At the TPSS level, MoS$_{2}$ in P6$_{3}$mc shows a mean density of states in a window of roughly ±0.2 eV centred on E$_{F}$ of 0.406 states/eV per atom. According to DFT (LDA), Pb$_{2}$Y in Cmcm has a mean density of states in a window of roughly ±0.2 eV centred on E$_{F}$ of 0.517 states/eV per atom. According to DFT-PBEsol, Co2Pt2PdNi in P4mm (-1.5% biaxial strain in the (001) plane) has a mean density of states in a window of roughly ±0.2 eV centred on E$_{F}$ of 1.047 states/eV per atom, a spin polarisation near the Fermi level of -57.52 %, a largest local spin magnetic moment μ$_{spin}$ of 1.871 Bohr magnetons, an energy relative to the unstrained structure of 6.525 meV per atom and an average in-plane normal stress (+ tensile, − compressive) of -5.673 GPa. At the rMS-RPBEl level, PtCo$_{2}$FeN in P4/mmm (under 12 GPa) shows a mean density of states in a window of roughly ±0.2 eV centred on E$_{F}$ of 0.500 states/eV per atom, a spin polarisation near the Fermi level of -53.11 % and a largest local spin magnetic moment μ$_{spin}$ of 2.740 Bohr magnetons. At the r2SCAN-L level, HfSi$_{2}$ in P6$_{2}$22 (using the TiSi$_{2}$ cell parameters) shows a mean density of states in a window of roughly ±0.2 eV centred on E$_{F}$ of 0.308 states/eV per atom. At the DFT-PBEsol level, 4H-Ag in P63/mmc (-1% uniaxial strain along [11-20]) shows a mean density of states in a window of roughly ±0.2 eV centred on E$_{F}$ of 0.270 states/eV per atom, an average band velocity magnitude at E$_{F}$ of 13.70 10⁵ m/s, an energy relative to the unstrained structure of 0.572 meV per atom and an axial stress under uniaxial loading (tensile positive) of -1.171 GPa. According to DFT-r2SCAN, TaAsSe in Immm has a mean density of states in a window of roughly ±0.2 eV centred on E$_{F}$ of 0.438 states/eV per atom. According to TASK, GaB$_{3}$N$_{3}$As in P3m1 has a mean density of states in a window of roughly ±0.2 eV centred on E$_{F}$ of 0.034 states/eV per atom. In the lab, Mn3B4 (Immm) shows an ordered moment of 0.44 μB (powder, for Mn, Mn at 4(g) site, neutron diffraction). According to DFT-PBEsol, Mn$_{3}$B$_{4}$ in Immm has a mean density of states in a window of roughly ±0.2 eV centred on E$_{F}$ of 0.624 states/eV per atom, a spin polarisation near the Fermi level of 18.07 % and a largest local spin magnetic moment μ$_{spin}$ of 1.603 Bohr magnetons. According to DFT-r2SCAN, AuGeSb in F-43m has a mean density of states in a window of roughly ±0.2 eV centred on E$_{F}$ of 0.251 states/eV per atom, an average band velocity magnitude at E$_{F}$ of 7.705 10⁵ m/s, a Voigt–Reuss–Hill shear modulus of 16.37 GPa, a Hill-averaged Young's modulus of 46.16 GPa, a c$_{11}$ of 118.5 GPa and a c$_{12}$ of 69.18 GPa. According to DFT-r2SCAN, Nb$_{2}$Si$_{2}$CGe$_{3}$ in Cmm2 (using the Pb$_{2}$Si$_{2}$CGe$_{3}$ cell parameters) has a mean density of states in a window of roughly ±0.2 eV centred on E$_{F}$ of 0.766 states/eV per atom. At the DFT-HSE06 level, Sn$_{4}$Cu$_{2}$La$_{3}$ in C2/m (+2% isotropic strain within the (100) plane) shows a mean density of states in a window of roughly ±0.2 eV centred on E$_{F}$ of 0.303 states/eV per atom, an energy relative to the unstrained structure of 9.847 meV per atom and an average in-plane normal stress (+ tensile, − compressive) of 2.853 GPa.